Computed values

- SbAs₅P₆ (space group No. 157): rVV10 formation enthalpy 0.09 eV/atom
- Al₄As₃Sb (space group No. 160): MACE-MPA-0 (machine-learned potential) formation enthalpy -0.38 eV/atom
- SrRhNi (space group No. 74): LDA (remark: doubtful: it includes the strain energy of another functional's geometry) formation enthalpy -0.16 eV/atom
- Ti2SiGe3 (space group Amm2): HSE formation enthalpy -0.24 eV/atom
- NbWS₄ (space group No. 12): rVV10 formation enthalpy -0.88 eV/atom
- CdZn₅S₄Se₂ (space group No. 156): LDA formation enthalpy -0.79 eV/atom
- CoZn3Te4 (space group P-42m): GGA-PBEsol formation enthalpy -0.20 eV/atom
- Ca2O2Br3 (space group C2/m): SevenNet-l3i5 (machine-learned potential) formation enthalpy -1.72 eV/atom
- PtCu₂ (space group No. 189): GGA-PBEsol formation enthalpy -0.02 eV/atom
- HfZrIn (space group No. 194): BEEF-vdW formation enthalpy -0.14 eV/atom
- MgAg₂SnSe₄ (space group No. 82): LDA (remark: doubtful: it includes the strain energy of another functional's geometry) formation enthalpy -0.43 eV/atom
- V2Pt3 (space group I4/mmm): r²SCAN formation enthalpy -0.60 eV/atom
- Pb₂Cd₂S₃Se (space group No. 166): rev-vdW-DF2 (remark: doubtful: it includes the strain energy of another functional's geometry) formation enthalpy -0.62 eV/atom
- ScPt₂Ga (space group No. 123): HSE formation enthalpy -1.12 eV/atom
- ScAuCu (space group Cmcm): BLYP (remark: doubtful: it includes the strain energy of another functional's geometry) formation enthalpy -0.56 eV/atom
- LaCuZnGa₂ (space group No. 119): PET-OMat-S (machine-learned potential) formation enthalpy -0.48 eV/atom
- Mn3BiI3 (space group Pm): PET-OMat-S (machine-learned potential) (remark: not the ground state) formation enthalpy -0.06 eV/atom
- VSi2C3 (space group P3m1): r²SCAN formation enthalpy -0.14 eV/atom
- MgAgAsO₄ (space group No. 63): LDA (remark: doubtful: it includes the strain energy of another functional's geometry) formation enthalpy -1.74 eV/atom
- SrBiF₅ (space group No. 15): MS2 (remark: doubtful: it includes the strain energy of another functional's geometry) formation enthalpy -2.97 eV/atom
- TlHBr₂ (space group No. 140): MACE-MPA-0 (machine-learned potential) formation enthalpy -0.73 eV/atom
- MgSnN₂ (space group No. 122): LDA formation enthalpy -0.62 eV/atom
- GaAlN2 (space group R3m): LDA formation enthalpy -1.18 eV/atom
- Ba₄Cl₃FAt₄ (space group No. 121): rev-vdW-DF2 formation enthalpy -2.47 eV/atom